Simulation summary

Compound & Symmetry & System & Theory & Remark & Result \\
\hline
Sc4RhPt2Zn(10-10) slab & R-3m, no. 166 & 4.0 Å film & HSE06 & - & calculated band gap 0.0 eV \\
hexagonal BaFeO3 & - & Y_Ba (site 2 of 2), 1 in 6 & r²SCAN & - & ΔE_sub -1.6 eV \\
YCuSi(11-20) slab & P6_3/mmc, no. 194 & 4.1 Å film & r²SCAN & - & specific surface energy 1.6 J m-2 \\
Pd3In & Fmmm, no. 69 & - & r²SCAN & - & calculated band gap 0.0 eV \\
Sn8As6SeS & Immm, no. 71 & - & optPBE-vdW & doubtful: it includes the strain energy of another functional's geometry & enthalpy of formation -0.1 eV atom⁻¹ \\
NaAgC2 & P4/mmm, no. 123 & - & PBEsol+D3(BJ) & - & electron band mass 0.37 m₀ \\
VW7 & P4/mmm, no. 123 & neutral H_i, 32-atom cell & HSE06 & - & near-Fermi-level density of states (DOS, window half-width ≈ 0.4 eV) 0.289 states/eV per atom \\
WNi3Zn2(110) slab & P4/mmm, no. 123 & 3.8 Å film & HSE06 & doubtful: it includes the strain energy of another functional's geometry & specific surface energy 2.1 J m-2 \\
CaY3 & P-6m2, no. 187 & - & TM & - & calculated band gap 0.0 eV \\
MnCo3 & I4/mmm & (100) surface, 6.9 Å film & HSEsol & doubtful: it includes the strain energy of another functional's geometry & specific surface energy 1.7 J m-2 \\
Ba3Sc2BiO9 & P-3m1 & neutral Sc-on-Ba antisite (site 1 of 2), 30-atom cell, from the pure elements & optB88-vdW & doubtful: it includes the strain energy of another functional's geometry & defect formation enthalpy ΔH_f -1.8 eV \\
V5Mn6Ge(010) slab & Cmmm, no. 65 & 18.1 Å film & PET-OMat-S (machine-learned potential) & - & specific surface energy 3.0 J m-2 \\
Ba2InO3Br & P4/nmm, no. 129 & - & r²SCAN & - & calculated max. energy gap near E_F 2.532 eV; calculated energy separation between the highest filled and lowest empty states 2.532 eV \\
Mg2LaPd2 & I4/mmm, no. 139 & - & PET-OMat-S (machine-learned potential) & - & bulk modulus 68 GPa \\
Sc2Pd2Ag & P4/mbm, no. 127 & Fe_Pd, 1 in 12 & rMS-RPBEl & - & near-Fermi-level density of states (DOS, window half-width ≈ 0.4 eV) 0.641 states/eV per atom \\
SrFeB(100) slab & P4/nmm, no. 129 & 5.5 Å film & HSEsol & - & magnetization M 0.6 μB per atom \\
AgCuGa4 & P4/mmm & (101) surface, 6.8 Å film & r²SCAN & doubtful: the cells may differ in a second way, such as a distortion that only some of them made, so their differences needn't come from the stated change & specific surface energy 0.8 J m-2 \\
InGa7As8 & Pm, no. 6 & neutral H_i, 32-atom cell, from the pure elements & r²SCAN & doubtful & defect formation enthalpy ΔH_f 1.8 eV \\
SbAsTe3 & C2/m, no. 12 & two-dimensional (2D) nanosheet, 1 layer & optB86b-vdW & - & EA 4.4 eV \\
CaMg11Pd & P-1 & neutral Pd-on-Mg antisite (next to 2 Ca, 9 Mg and 1 Pd), 26-atom cell, from the pure elements & r²SCAN & - & defect formation enthalpy ΔH_f -1.3 eV \\
In2SbSe(110) slab & P4/mmm, no. 123 & 5.9 Å film & BEEF-vdW & - & near-Fermi-level density of states (DOS, window half-width ≈ 0.2 eV) 0.327 states/eV per atom \\
CaIn2Te2S2 & C2, no. 5 & - & r²SCAN & - & V/N 31 Å³/atom \\
ScCoIn5 & P4/mmm, no. 123 & Cu_Co, 1 in 4 & r²SCAN & - & a 4.508 Å; c lattice constant 7.297 Å; average of the 8 shortest interatomic distances from the doping site 2.726 Å; volume change per atom 1.164 % \\
Ba2Mg4InGa3 & P-4m2 & - & GGA-PBEsol & - & near-Fermi-level density of states (DOS, window half-width ≈ 0.4 eV) 0.648 states/eV per atom \\
MgHgS2(010) slab & Cm, no. 8 & 7.6 Å film & GGA-PBEsol & - & VBM depth below vacuum 5.9 eV \\
K5LiSb2(10-10) slab & R-3m, no. 166 & 8.6 Å film & r2SCAN+D3(BJ) & - & work function 2.4 eV \\
La2RhAl4Ge2 & C2/m, no. 12 & neutral La_Al, 36-atom cell, from the pure elements & HSE06 & doubtful: it includes the strain energy of another functional's geometry & defect formation enthalpy ΔH_f 1.8 eV \\
1T-TaS2 & - & - & HSE12s & - & near-Fermi-level density of states (DOS, window half-width ≈ 0.4 eV) 0.403 states/eV per atom \\
Nb2C & P-3m1 & Ag substituting for Nb, 1 in 18 & HSE06 & - & near-Fermi-level density of states (DOS, window half-width ≈ 0.4 eV) 0.270 states/eV per atom \\
WVS4 & P-3m1, no. 164 & - & r2SCAN+D3(BJ) & - & near-Fermi-level density of states (DOS, window half-width ≈ 0.4 eV) 0.158 states/eV per atom; DOS spin polarization near E_F -53.03 %; maximum atom-resolved spin moment 0.951 Bohr magnetons \\
CoPd6Zn & P4/mmm, no. 123 & neutral H_i, 32-atom cell & r²SCAN & - & maximum host-atom displacement Δr_max 0.025 Å \\
Ti2WPd3Ge3 & Amm2, no. 38 & neutral v_Ge (next to 6 Pd, 2 Ti and 1 W), 36-atom cell & GGA-PBEsol & - & near-Fermi-level density of states (DOS, window half-width ≈ 0.4 eV) 0.720 states/eV per atom \\